DFT results

rhombohedral ZnSnBr6 (R3) by PBE+D3(BJ) -> effective mass of electrons 0.58 m_e
monoclinic Hf2ZrS3Se3 (Cm) by DFT-r2SCAN (remark: doubtful) -> effective mass of electrons 0.54 m_e
cubic ordered AlAs0.25P0.75 (P-43m) by DFT-PBEsol -> effective mass of electrons 0.29 m_e
Sn2ZrPtS4Se4, nanosheet by DFT-PBEsol -> effective mass of electrons 0.39 m_e
rhombohedral ScInO3 (R3c) by DFT-r2SCAN -> effective mass of electrons 0.40 m_e
HfZrGe2O8 (I-4) by DFT-PBE -> effective mass of electrons 0.83 m_e
tetragonal ordered W0.5Mo0.5O3 (P4cc) by DFT-PBEsol (remark: doubtful) -> effective mass of electrons 0.24 m_e
rhombohedral GeSb2Se4 (R3m) by DFT (LDA) (remark: doubtful: the gap is so narrow that the bands may be inverted) -> effective mass of electrons 0.14 m_e
monoclinic ordered Hf0.4Zr0.6S2 (C2/m), nanosheet, thickness 1 layer by r2SCAN+D3(BJ) (remark: doubtful: differences from other cells or methods may come from unequal k-meshes, smearings or other settings) -> effective mass of electrons 0.54 m_e
In3Ga2AlN6 (Cm) by mBJ -> effective mass of electrons 0.20 m_e
monoclinic Hf2ZrS2Se4 (Cm), nanosheet, N = 2 layers by optB88-vdW (remark: doubtful) -> effective mass of electrons 0.41 m_e
monoclinic BiSbSe2Te (C2/m) by PBEsol+D3 (remark: doubtful: the gap is so narrow that the bands may be inverted) -> effective mass of electrons 0.10 m_e